First-principles data

Crystal  Symmetry  Theory  Heat of formation [eV atom⁻¹]  lab value
Cu2FeSbO6  P1, No. 1  r2SCAN+U  -1.3  -
PdSe8Cl2  Pbca  r2SCAN+rVV10  -0.2  -
KCeBr4  C2/m, No. 12  r2SCAN+rVV10  -2.1  -
Na4Ce3PaTe8  R-3m  r2SCAN+rVV10  -1.4  -
Na2PbP2O7  P-1, No. 2  r²SCAN  -2.3  -
V3Fe3Al2  R3m  r²SCAN  -0.2  -
SrCuSn6  P4/mmm, No. 123  r²SCAN  -0.1  -
H3BO3  P32  r2SCAN+rVV10  -1.6  H3BO3 (triclinic, P-1): formation enthalpy = -1094.3 kJ/mol (298 K)
GaZr4S8  F-43m, No. 216  r²SCAN  -1.6  -
YAuZn  Pnma  r²SCAN  -0.8  -
HfTaCAs  P-3m1, No. 164  r²SCAN  -0.9  -
Sr2Pd3AlSn4  P-4m2, No. 115  r²SCAN  -0.7  -